At the PBE level, Ba6Nb2O11 in P1 shows a net spin moment of 0.00 μB per atom. At the PBE level, CsFeO(SeO3) in P2_1 shows a net spin moment of 0.00 μB per atom. According to r2SCAN+rVV10, PdReCl6 in R-3 has a net spin moment of 0.00 μB per atom. According to r²SCAN, alpha-PtO2 in P-3m1 has a net spin moment of 0.00 μB per atom.